DFT results

Formula; System; Functional; Remark; Quadrupole coupling C_Q of ¹⁷O [MHz]
amorphous InGaZnO4; "O atom (bonded to 2 In and 1 Ga; 3.43 Å from the defect) at an O vacancy holding one H (charge -1; as H on metal; the missing O was bonded to 2 Ga and 1 Zn; nearest metals In at 2.0 Å, In at 2.1 Å, In at 2.4 Å, Ga at 2.8 Å and Ga at 3.5 Å)"; LAK on r2SCAN geometries; "such values missed their lab check; a learned potential made the glass; it may ionize in a larger cell; metals trap two of the electrons, and in HSE06 such forms are almost never as stable as charge +1"; 5.12